With PBEsol, we obtain for orthorhombic Cs2Ag2Si3C (Pmm2) (remark: doubtful: the cell and its end members may not have kept one structure) an energy of mixing from CsAgC2 and CsAgSi2 in the P42/mmc structure of 144.3 meV/atom.